- amorphous InGaZnO4 generated with a cooling rate of 270 K/ps, O atom (bonded to 1 Ga and 2 Zn at 1.80 to 1.93 Å), defect-free, quenched sample 7: HSE06 on r2SCAN geometries (remark: such values missed their lab check; a learned potential made the glass) ¹⁷O C_Q 5.75 MHz